Computed values

HSE06 predicts that Ti7RhAl4C4 (P-3m1) (middle pair) (remark: doubtful: it includes the strain energy of another functional's geometry) has an interaction energy of the pair (negative for attraction) of -0.527 eV.
PET-OMat-S (machine-learned potential) gives the (10-10) surface of Eu2PBr (R-3m) (7.3 Å film) a surface energy of 0.60 J/m².
PBEsol predicts that a neutral Pd vacancy (next to 4 In and 8 Pd) in Pd5AuIn2 (I4/mmm) (32-atom cell, from the pure elements) has a formation energy of 1.45 eV.
PBEsol predicts that a substitutional Pd impurity at the Cu site (site 1 of 2) in Cu3 P1 S4 (Pmn2$_{1}$) (1-in-12 replacement) (remark: doubtful: the moment doesn't fit the electron count, so bands are partly filled on this k-mesh) has a calculated widest gap near the Fermi level of 0.877 eV and a calculated gap between filled and empty levels of 0.000 eV.